Q: What does r2SCAN+U give for Ba2CuUO6 (space group I4/mmm, #139)?
A: The electric field gradient Vzz at Ba is -0.173 ×10²¹ V/m², the EFG asymmetry parameter η at the Ba site is 0.00, the absolute value of the nuclear quadrupole coupling constant of barium is 0.986 MHz, the maximum barium nuclear quadrupole resonance (NQR) frequency is 0.493 MHz, the electric field gradient Vzz at Cu is -16.8 ×10²¹ V/m² and the EFG asymmetry parameter η at the Cu site is 0.00.